First-principles data

According to PBEsol+D3(BJ), a (110) film of K2NaZnF6 (about 9 Å thick) has a calculated energy gap of 0.00 eV.
At the rVV10 level, a sheet of Nb2S5SeW (space group Cm) (2 monolayers) shows a calculated energy gap of 0.00 eV.
At the HSE06 hybrid DFT level, Mg3S5SeZn3 (space group P1) shows a calculated energy gap of 3.71 eV.
At the HISS+SOC level, a (100)-oriented Ba2LaRh surface (space group P4/nmm) (10.2 Å slab) shows a calculated energy gap of 0.00 eV.
At the HISS level, Mo4NbRu2Ti (space group R-3m) shows a calculated energy gap of 0.00 eV.
At the vdW-DF-cx level, the (100) surface of TiNiGeSi (space group Pmn21) (5.8 Å film) shows a calculated energy gap of 0.00 eV.
According to r2SCAN+rVV10, the (001) surface of Sc2NiCu6 (space group C2/m) (11.2 Å film) has a calculated energy gap of 0.00 eV.
According to r2SCAN meta-GGA, the (10-10) surface of ZrTiGe (space group P-62m) (12.2 Å film) has a calculated energy gap of 0.00 eV.